First-principles data

## Sr$_3$Mg$_2$In$_4$ (C2/m)
DFT-r2SCAN results
width of hyperbolic range: 0.00 eV
mean interband ε2 from 800 to 2500 nm: 30

## Mn2Si2O7 (C2/m)
r2SCAN+U results
volume: 11.1 Å³ per atom

## KLiTeCl6 (P312)
r2SCAN+rVV10 results
electron mass (in the ab plane): 2.1 m_e
electron mass (along c): 1.2 m_e

## DyFe2B2 (I4/mmm)
DFT-r2SCAN results
net moment without 4f moments: 2.98 μB per formula unit
magnetisation without 4f moments: 0.59 T
spin polarisation at Fermi level percent without 4f moments: 0.00

## Sc6Pt5 (Immm)
DFT-r2SCAN results
shear modulus: 41.4 GPa
Young's modulus: 112 GPa
Poisson ratio: 0.35
density: 9.98 g/cm³
hydrostatic bulk modulus: 124 GPa
universal anisotropy index: 0.27

## Y2Pd4In3 (Cmce)
DFT-r2SCAN results
interband ε2 (0.5 eV): 86
interband ε2 (0.75 eV): 54
interband ε2 (1 eV): 32
interband ε2 (1.25 eV): 27
interband ε2 (1.5 eV): 19
interband ε2 (2 eV): 13

## ScAlCO (P63mc)
DFT-r2SCAN results
mean Bader basin volume (Sc): 8.7 Å³
mean Bader basin volume (Al): 4.2 Å³
mean Bader basin volume (C): 19.0 Å³
mean Bader basin volume (O): 14.4 Å³

## Ca$_2$ScPt$_3$Si$_4$ (P$\bar{4}$m2)
DFT-r2SCAN results
plasma frequency: 4.21 eV
rms Fermi velocity: 5.20 ×10⁵ m/s
resistivity times mean free path: 15.1 ×10⁻¹⁶ Ω m²
lowest plasma frequency: 3.13 eV
highest plasma frequency: 4.66 eV
resistivity times mean free path along best axis: 12.4 ×10⁻¹⁶ Ω m²